| compound | space group | system | functional | calculated lowest direct band-gap energy E_dir [eV] |
|---|---|---|---|---|
| ordered Ga0.4Al0.6P | No. 160 | - | hybrid DFT (HSE06) | 2.888 |
| Cd1 Ga1 In1 Se2 Te2 | No. 5 | under an applied pressure of 1 GPa | hybrid DFT (HSE06) | 1.817 |